Calculated properties

Task: estimate the HSE06 result for a vacancy on the Si sublattice in beta-silicon nitride (P63/m) (remark: v_Si(-4) may not be converged; v_Si can rearrange into a lower defect; shallow levels aren't counted).
Answer: lowest stable charge state -4 e